monoclinic Zn2HgSe3 (Cc, no. 9), (010) surface plane, 18.5 Å thin film by PET-OMat-S (machine-learned potential) → surface formation energy 0.21 J/m^2